compound  case  method  remark  core-level N 1s binding-energy shift (relative to N bonded to 2 C and Mo in gaseous Mo(NtBu)2(NMe2)2) [eV]
hydroxylated α-cristobalite SiO2(101) (single silanols, 4.9 OH/nm²)  N atom (in C12H31MoN4; bonded to 2 C and Mo; N-C 1.45 to 1.46 Å, N-Mo 1.96 Å) of the adsorbed product of the step O-H* + Mo(NtBu)2(NMe2)2 → O-Mo(NtBu)(NHtBu)(NMe2)2*, at a coverage of 0.61/nm²  PBEsol ΔSCF on r²SCAN+rVV10 geometries  not checked against measurements; the product may have lower forms  0.63